{"compound": "orthorhombic scandium oxychloride", "space_group": "Pmmn", "system": "S dopant on a Cl site, in the growth that favours it most", "method": "r²SCAN+rVV10 with HSE06 band edges", "formation energy (charge +2, Fermi level at VBM) [eV]": -0.94, "formation energy (charge +1, Fermi level at VBM) [eV]": -0.17, "formation energy (charge 0, Fermi level at VBM) [eV]": 1.63, "formation energy (charge -1, Fermi level at VBM) [eV]": 4.34}
{"compound": "(101) orthorhombic SrSnS3 surface", "space_group": "Pnma", "system": "S-terminated, with Sr beneath", "method": "r²SCAN", "E_surf [J m-2]": 0.5}
{"compound": "GaCrNbO6", "space_group": "P42nm", "method": "r²SCAN", "NN Cr–O separation [Å]": 1.89, "NN Ga–O separation [Å]": 1.95, "NN Nb–O separation [Å]": 1.95}
{"compound": "CaMg2As2", "space_group": "P-3m1", "system": "interstitial As, in the growth that favours it most", "method": "r²SCAN with HSE06 band edges", "remark": "further charges may be stable", "formation energy (charge -3, Fermi level at VBM) [eV]": 7.94}
{"compound": "α-alumina", "space_group": "R-3c", "system": "N dopant on an O site adjacent to the O vacancy", "method": "r²SCAN", "pairing energy (positive = bound) for (N_O-V_O)^•••• from N_O^•• + V_O^•• [eV]": -0.37, "pairing energy (positive = bound) for (N_O-V_O)^••• from N_O^• + V_O^•• [eV]": -0.11, "pairing energy (positive = bound) for (N_O-V_O)^•• from N_O^× + V_O^•• [eV]": 0.44, "pairing energy (positive = bound) for (N_O-V_O)^• from N_O′ + V_O^•• [eV]": 1.50, "pairing energy (positive = bound) for (N_O-V_O)^× from N_O′ + V_O^• [eV]": 0.87, "pairing energy (positive = bound) for (N_O-V_O)′ from N_O′ + V_O^× [eV]": 0.25}
{"compound": "orthorhombic strontium indium sulfide", "space_group": "Fddd", "system": "S-on-In antisite defect, site 32h at 0.09 0 0.95, in the growth that favours it most", "method": "r²SCAN+rVV10 with HSE06 band edges", "formation energy (charge +3, Fermi level at VBM) [eV]": -0.38, "formation energy (charge +2, Fermi level at VBM) [eV]": 0.05, "formation energy (charge +1, Fermi level at VBM) [eV]": 0.80, "formation energy (charge 0, Fermi level at VBM) [eV]": 1.68, "formation energy (charge -1, Fermi level at VBM) [eV]": 3.17}
{"compound": "(103) tetragonal Sr3Lu2O6 surface", "space_group": "I4/mmm", "system": "Sr-terminated, with 2 O beneath, from the bulk band edges", "method": "HSE06", "IP [eV]": 4.1}
{"compound": "(0001) trigonal CaCrTeO6 surface", "space_group": "P-31c", "system": "terminated by a half layer of Ca, with 3 O beneath, from the bulk band edges", "method": "r²SCAN", "IP [eV]": 4.6}
{"compound": "monazite-type bismuth phosphate", "system": "O vacancy, site 4e at 0.41 0.2 0.12, in the growth that favours it most", "method": "r²SCAN with HSE06 band edges", "remark": "further charges may be stable", "formation energy (charge +2, Fermi level at VBM) [eV]": -4.90, "formation energy (charge +1, Fermi level at VBM) [eV]": -1.25, "formation energy (charge 0, Fermi level at VBM) [eV]": 1.43}
{"compound": "rhombohedral ZnInAsTe", "space_group": "R3m", "system": "F dopant on a Te site", "method": "HSE06", "(+1/0) level relative to the valence band maximum [eV]": 1.01, "(+1/0) level's depth below the conduction band minimum [eV]": 0.00}
{"compound": "triclinic C9H10N4S2", "space_group": "P-1", "system": "N vacancy, site 2i at 0.39 0.29 0.87", "method": "r²SCAN+rVV10 with HSE06 band edges", "E_ZPL (electron capture, initial charge 0) [eV]": 2.88, "Franck–Condon relaxation energy on electron trapping by the 0 charge state [eV]": 2.31}
{"compound": "monoclinic HfO2", "space_group": "P21/c", "system": "Sr on Hf's site next to Zr on Hf's site", "method": "HSE06", "pairing energy (positive = bound) for (Sr_Hf-Zr_Hf)′ from Sr_Hf′ + Zr_Hf^× [eV]": 0.05, "pairing energy (positive = bound) for (Sr_Hf-Zr_Hf)′′ from Sr_Hf′′ + Zr_Hf^× [eV]": 0.05}
{"compound": "(010) monoclinic BaPd2Se4 surface", "space_group": "P2_1/m", "system": "terminated by a half layer of PdSe2, with BaPdSe2 beneath, from the bulk band edges", "method": "r²SCAN+rVV10", "IP [eV]": 5.4}
{"compound": "Y0.5Fe0.5Pd3", "space_group": "Pm-3m", "system": "configurationally random alloy", "method": "r²SCAN", "average magnitude of the local Fe spin moment (atomic spheres) [μ_B]": 3.62, "average magnitude of the local Pd spin moment (atomic spheres) [μ_B]": 0.17}
{"compound": "Rb2TbYO4", "space_group": "P-3m1", "system": "Zr on Tb's site, in the growth that favours it most", "method": "r²SCAN with HSE06 band edges", "remark": "further charges may be stable", "formation energy (E_F = E_g/2) [eV]": -0.65}
{"compound": "(10-10) hexagonal BaAu5 surface", "space_group": "P6/mmm", "system": "terminated by a half layer of BaAu, with Au beneath", "method": "r²SCAN", "work function φ [eV]": 3.0}